Simulation summary

compound, space group, system, method, result, experiment
CuAu-ordered In0.5Ga0.5P, P-4m2, "Si on the Ga site, doped with 12.5% silicon", DFT-PBEsol, computed largest eigenvalue gap in the neighborhood of the Fermi level 0.851 eV; computed ε(lowest unoccupied) − ε(highest occupied) 0.000 eV, "undoped In0.5Ga0.5P (alloy, F-43m): band gap 1.85 eV (direct)"
α-RbAlF4, P4/mbm, "(100) facet, slab thickness = 7.8 Å", DFT-PBE, ionisation energy 7.41 eV, -